Calculated properties

We ran PBEsol on B randomly substituted for N in TiN (titanium nitride) [Fm-3m] (12.0 per 100 lattice sites, or 24% of the N sites) and found that its typical nearest-neighbour B–B separation is 3.01 Å, its typical nearest-neighbor distance from B to N is 3.01 Å, its typical nearest-neighbor distance from B to Ti is 2.14 Å, its typical nearest-neighbour N–N separation is 2.98 Å, its typical nearest-neighbor distance from N to Ti is 2.11 Å and its typical nearest-neighbour Ti–Ti separation is 2.97 Å.